First-principles data

1. a-InGaZnO4 (low density, 5.53 g/cc), O atom (bonded to 2 Ga and 1 Zn; 3.85 Å from the defect) at an O vacancy holding one H (charge -1; as H on metal; the missing O was bonded to 1 In, 1 Ga and 1 Zn; nearest metals Zn at 1.8 Å, In at 2.4 Å, Ga at 2.8 Å, In at 2.9 Å and Zn at 3.0 Å): r2SCAN (remark: not checked against measurements; a learned potential made the glass; metals trap two of the electrons, and in HSE06 such forms are almost never as stable as charge +1; includes a lasting rearrangement of the glass; without the cell's charged background, about 0.2 eV higher per unit of positive charge; with the core hole its sign may differ) initial-state oxygen 1s core-electron binding energy minus its mean value in the film without defects 0.18 eV, ΔEB(O 1s, initial state) with respect to the same site in the defect-free cell -0.03 eV